First-principles data

surface decomposition of CH2* to CH* + H* on the Si termination of NbSi2(10-12) | rev-vdW-DF2 (remark: not checked against measurements) | reaction energy with each species adsorbed separately -0.16 eV
reaction Rh(EtCp)(cod)* + O* → Rh(cyclo[CH2CH2CHCHCH2CHCHCH])(EtCp)* + OH* on Rh(111), cod: 1,5-cyclooctadiene | rev-vdW-DF2 (remark: this method puts whole depositions too far uphill) | reaction energy with each species adsorbed separately -1.48 eV
pristine Mo(110) surface, reaction MoO2Cl2 → MoO2Cl* + Cl* (dissociative adsorption), 1.12 nm² slab cell | r2SCAN+rVV10 (remark: not checked against measurements; other bonds change too) | E_rxn (product vs. separated reactants) -4.93 eV
surface decomposition of SiHBr2* to SiBr2* + H* on the Si termination of TaSi2(10-12) | optB88-vdW//rev-vdW-DF2 (remark: not checked against measurements) | reaction energy with each species adsorbed separately -0.11 eV
Ta(110) with 4.9×10¹⁴ cm⁻² Cl adsorbed on the terrace, etch step *TaCl3 + *Cl → TaCl4(g) (the Ta is an adatom, and takes Cl from the terrace), lateral cell area of 1.23 nm² | RPBE//r2SCAN+rVV10 (remark: not checked against measurements) | energy change to the adsorbed product in its lowest-energy binding mode found 0.04 eV
a-Al2O3 slab with 7.2 surface OH per nm², reaction HfCp2Cl2 → Hf(C5H5)2Cl* + Cl* (HfCp2Cl2 = dichlorobis(cyclopentadienyl)hafnium), lateral cell area: 1.11 nm² | optB88-vdW//r2SCAN+rVV10 (remark: not checked against measurements; one patch of a glass that a learned potential made; the product isn't quite the equation's; the slab has a lower form) | reaction energy before product desorption, relative to the separated reactants -1.53 eV
SiCl2I* → SiCl2* + I* on Ru/Si-terminated RuSi(110) with the CsCl structure | optB88-vdW//rev-vdW-DF2 (remark: not checked against measurements) | reaction energy with each species adsorbed separately -0.10 eV
amorphous Si3N4 with 4.3 NH2 and 4.3 NH per nm², carrying the product of N-H* + MoO2Br2 → N-MoO2Br* + HBr, reaction MoO2Br* + H2 → MoHO2* + HBr, 1.16 nm² cell | ωB97M-V//r2SCAN+rVV10 (remark: not checked against measurements; its edge-sharing tetrahedra may be unusually reactive; one patch of a glass that a learned potential made; the adsorbed by-product has given its proton to another atom; the precursor's own reaction is doubtful; the slab has a lower form) | reaction energy before product desorption, relative to the separated reactants 0.39 eV | E_des of the gaseous product 0.87 eV
formation of MoN(CO)* and H* from Mo(NH)(CO)* on the Mo/N-terminated β-Mo2N(001) slab | rev-vdW-DF2 (remark: this method puts whole depositions too far uphill) | reaction energy with each species adsorbed separately 0.20 eV
SiN* + * → N* + Si* on Al/Ni-terminated NiAl(110), with * a surface site | optB88-vdW//rev-vdW-DF2 (remark: not checked against measurements) | reaction energy with each species adsorbed separately 0.42 eV
H-passivated Si(001)-2×1, except at the reaction site, with a single subsurface Ge atom just below that site, reaction Cl* + H* → HCl(g) (recombinative desorption) at the two atoms of one dimer (Si-Cl and Si-H), 2.36 nm² slab cell | HSE06-D3(BJ)//r2SCAN+rVV10 (remark: not checked against measurements) | overall reaction energy, products separated 3.01 eV
*H2O → *OH + *H on the Co/Si-terminated CoSi2(110) facet | optB88-vdW//rev-vdW-DF2 (remark: not checked against measurements) | reaction energy with each species adsorbed separately -0.77 eV